Q: What does rev-vdW-DF2 give for the band of the antisymmetric Si-O stretch of O bonded to two Si (one mode per cell) at the reacting site after the step O-H* + SiMe3(NMe2) → O-SiMe3* + HNMe2 on α-quartz SiO2(0001) with 9.7 geminal silanols per nm² (lateral cell size 1.4 nm²) (remark: not checked against measurements; the product may have lower forms)?
A: The IR intensity per cell with the field normal to the surface is 180 km/mol.